Calculations on the gas-phase reaction Ru(C6H6) + Si(OH)(NH2)3 → RuH(OSi(NH2)3)(C6H6) (second reactant: a molecular model of a silanol on nitride; surface modeled: silicon nitride) with ωB97X-D3(BJ) (ωB97X-V for some structures) (remark: the new group bends back onto the metal, which a surface may not allow) yield a change in zero-point energy on reaction of 8.2 kJ mol⁻¹.